Calculated properties

Calculations on RbKLi$_{2}$Se$_{2}$ (No. 99) with r2SCAN yield a V/N of 25.5 Å^3/atom.

With r²SCAN+D3(BJ)+SOC, we obtain for Li$_{2}$LaBiTe$_{4}$ (No. 10) a V/N of 30.2 Å^3/atom.

With r²SCAN+SOC, we obtain for Sn$_{2}$PbSi (No. 187) a V/N of 32.4 Å^3/atom.

With PBEsol, we obtain for Ba$_{2}$LaTaO$_{6}$ (No. 12) (at 5 GPa) a V/N of 15.3 Å^3/atom.

With r²SCAN+D4, we obtain for CuAgGa$_{2}$Br$_{8}$ (No. 5) a V/N of 30.3 Å^3/atom.

With rev-vdW-DF2, we obtain for HfZrS$_{4}$ (No. 10) ((001) biaxial strain, ε = -0.8%) a V/N of 22.0 Å^3/atom.

With AM05, we obtain for Ti$_{2}$NbGe$_{6}$ (No. 21) a V/N of 15.6 Å^3/atom.

With PET-OMat-S (machine-learned potential), we obtain for Pt$_{7}$Ag (No. 225) a V/N of 15.7 Å^3/atom.

With PBEsol, we obtain for ZrSe (P63mc) a V/N of 23.0 Å^3/atom.

Calculations on MgY$_{2}$F$_{8}$ (No. 12) (under uniaxial strain of +1.5% in the [010] direction) with r2SCAN yield a V/N of 13.0 Å^3/atom.

Calculations on ZrTiC$_{2}$ (No. 164) with r²SCAN-L yield a V/N of 11.6 Å^3/atom.

Calculations on Cu2InFeSe4 (I-42m) with HSE06 yield a V/N of 23.4 Å^3/atom.